First-principles data

Within N12, Hf substituting for Zr in Zr4NbC4 (space group I4/m) (1 in 16) is found to have a D(E) averaged from about 0.4 eV below to about 0.4 eV above EF of 0.416 states/eV per atom.
V_Mg^{0} in trigonal CuMg3PtY3Zn (space group P3) (27-atom simulation cell) was studied in HSE, where its D(E) averaged from about 0.4 eV below to about 0.4 eV above EF equals 0.654 states/eV per atom.
Within r²SCAN+D3(BJ)-ATM, Br_Se in monoclinic CuIn2S2Se2 (space group C2) (1/10 substitution) is found to have a D(E) averaged from about 0.4 eV below to about 0.4 eV above EF of 0.591 states/eV per atom.
Ga_Si in monoclinic AlSc2Si2 (space group C2/m) (1/12 substitution) was studied in r²SCAN+rVV10+SOC, where its D(E) averaged from about 0.4 eV below to about 0.4 eV above EF equals 0.458 states/eV per atom.
trigonal S3Sn2Te (space group P3m1) was studied in HSE06+D3(BJ), where its D(E) averaged from about 0.4 eV below to about 0.4 eV above EF equals 0.155 states/eV per atom.
Within PBEsol+D3(BJ), V_La^{0} (next to 4 Al and 4 Mg) in trigonal Al2La3Mg (space group P-3m1) (48-atom simulation cell) is found to have a D(E) averaged from about 0.4 eV below to about 0.4 eV above EF of 0.843 states/eV per atom.
tetragonal O6Pb2ReZn (space group I4/m) was studied in GGA-PBEsol, where its D(E) averaged from about 0.4 eV below to about 0.4 eV above EF equals 0.428 states/eV per atom, its spin polarization P close to the Fermi level equals 20.85 % and its maximum site-projected spin moment equals 0.408 Bohr magnetons.
Within r²SCAN, Cd substituting for Mg in MgY2N (space group P63/mmc) (1 in 8) is found to have a D(E) averaged from about 0.4 eV below to about 0.4 eV above EF of 0.814 states/eV per atom.
Within r²SCAN, In_Sn in rhombohedral Ge11Sn (space group R3) (1/4 substitution) is found to have a D(E) averaged from about 0.4 eV below to about 0.4 eV above EF of 0.095 states/eV per atom.
Within r²SCAN+rVV10, monoclinic HfNi2Te3 (space group C2/m) is found to have a D(E) averaged from about 0.4 eV below to about 0.4 eV above EF of 0.774 states/eV per atom.
Hg_Ga (11-fold site) in tetragonal Ga5IrTi (space group P4/mmm) (1/20 substitution) was studied in r²SCAN (remark: doubtful: the cells may differ in a second way, such as a distortion that only some of them made, so their differences needn't come from the stated change), where its D(E) averaged from about 0.4 eV below to about 0.4 eV above EF equals 0.359 states/eV per atom.
Within r²SCAN, Zr_Hf^{0} in tetragonal CrHfN4Zr2 (space group I-4m2) (32-atom simulation cell) is found to have a D(E) averaged from about 0.4 eV below to about 0.4 eV above EF of 0.321 states/eV per atom, a spin polarization P close to the Fermi level of 27.67 %, a total magnetic moment per cell of 12.35 Bohr magnetons and a maximum site-projected spin moment of 2.909 Bohr magnetons.
Within HSE, N_i^{0} in tetragonal Ag2CaGa2 (space group P4/nmm) (30-atom simulation cell) is found to have a D(E) averaged from about 0.4 eV below to about 0.4 eV above EF of 0.329 states/eV per atom.
Within r²SCAN+rVV10, orthorhombic Co3Fe6Ni3Pt4 (space group Cmmm) is found to have a D(E) averaged from about 0.4 eV below to about 0.4 eV above EF of 0.588 states/eV per atom, a spin polarization P close to the Fermi level of -59.02 % and a maximum site-projected spin moment of 3.219 Bohr magnetons.
Within HSE, a neutral Pd vacancy (5-fold site) in Y2Pd3RhGe4 (space group P-4m2) (40-atom cell) is found to have a D(E) averaged from about 0.4 eV below to about 0.4 eV above EF of 0.386 states/eV per atom.
A neutral N interstitial in Ni5Si (space group Cmmm) (36-atom cell) was studied in r²SCAN, where its D(E) averaged from about 0.4 eV below to about 0.4 eV above EF equals 0.824 states/eV per atom, its spin polarization P close to the Fermi level equals -32.95 % and its maximum site-projected spin moment equals 0.371 Bohr magnetons.
Cr_Ta^{0} (site 1 of 2) in monoclinic C6CrTa3Ti2 (space group C2/m) (24-atom simulation cell) was studied in GGA-PBEsol, where its D(E) averaged from about 0.4 eV below to about 0.4 eV above EF equals 0.397 states/eV per atom, its spin polarization P close to the Fermi level equals 19.09 %, its total magnetic moment per cell equals 4.957 Bohr magnetons and its maximum site-projected spin moment equals 1.644 Bohr magnetons.
Sn substituting for Ga in Sc4RuCu2Ga (space group R-3m) (1 in 4) was studied in r²SCAN+SOC, where its D(E) averaged from about 0.4 eV below to about 0.4 eV above EF equals 0.566 states/eV per atom.
Measurements on CrN (orthorhombic, Pnma) find an ordered moment of 2.4 μB (for Cr). tetragonal CrN (space group I4/mmm) was studied in r²SCAN+rVV10, where its D(E) averaged from about 0.4 eV below to about 0.4 eV above EF equals 0.117 states/eV per atom and its maximum site-projected spin moment equals 2.431 Bohr magnetons.
Y_Zr in cubic Laves phase Co2Zr (1/8 substitution) was studied in optB88-vdW, where its D(E) averaged from about 0.4 eV below to about 0.4 eV above EF equals 1.245 states/eV per atom.
V_Ga^{0} (5-fold site) in tetragonal Ga3La2NiPt4 (space group P-4m2) (30-atom simulation cell) was studied in r²SCAN, where its D(E) averaged from about 0.4 eV below to about 0.4 eV above EF equals 0.600 states/eV per atom.
Within DFT-LDA, hexagonal GaInN2Sc4 (space group P-6m2) is found to have a D(E) averaged from about 0.4 eV below to about 0.4 eV above EF of 0.541 states/eV per atom.
Within r²SCAN, V_Mo^{0} in tetragonal Al2CuMo (space group P4/mmm) (32-atom simulation cell) is found to have a D(E) averaged from about 0.4 eV below to about 0.4 eV above EF of 0.368 states/eV per atom, a spin polarization P close to the Fermi level of 24.03 % and a maximum site-projected spin moment of 0.582 Bohr magnetons.
Within r²SCAN+rVV10, triclinic NOTi10 (space group P-1) is found to have a D(E) averaged from about 0.4 eV below to about 0.4 eV above EF of 0.759 states/eV per atom and a ΔE_mix vs. C2/c Ti5O and C2/c Ti5N of -2.931 meV atom⁻¹.
Within r²SCAN+D3(BJ)-ATM+SOC, tetragonal HfMoRhZr (space group P4mm) is found to have a D(E) averaged from about 0.4 eV below to about 0.4 eV above EF of 0.755 states/eV per atom.
A neutral Sr vacancy in SrMg8Zn4 (space group I4/mmm) (52-atom cell) was studied in HSE, where its D(E) averaged from about 0.4 eV below to about 0.4 eV above EF equals 0.350 states/eV per atom.
Within GGA-PBEsol, Nb_Hf (site 2 of 2) in rhombohedral C5Hf2WZr2 (space group R3m) (1/6 substitution) (remark: doubtful: the cells may differ in a second way, such as a distortion that only some of them made, so their differences needn't come from the stated change) is found to have a D(E) averaged from about 0.4 eV below to about 0.4 eV above EF of 0.217 states/eV per atom.
Within SOGGA, tetragonal Ag3CuLa4 (space group P4/mmm) is found to have a D(E) averaged from about 0.4 eV below to about 0.4 eV above EF of 1.092 states/eV per atom.
Within GGA-PBEsol, hexagonal LaMg2 (space group P63/mmc) is found to have a D(E) averaged from about 0.4 eV below to about 0.4 eV above EF of 1.081 states/eV per atom.
Within DFT-LDA, V_S^{0} (site 2 of 5) in monoclinic Hf4S5Se2Te (space group Cm) (24-atom simulation cell) is found to have a D(E) averaged from about 0.4 eV below to about 0.4 eV above EF of 0.347 states/eV per atom.
Sb_Ge in rhombohedral GeLaSeY (space group R3m) (1/7 substitution) was studied in r²SCAN, where its D(E) averaged from about 0.4 eV below to about 0.4 eV above EF equals 0.173 states/eV per atom.
Within DFT-LDA, ZrTiNi2Ge4 (space group P4mm) is found to have a D(E) averaged from about 0.4 eV below to about 0.4 eV above EF of 0.687 states/eV per atom.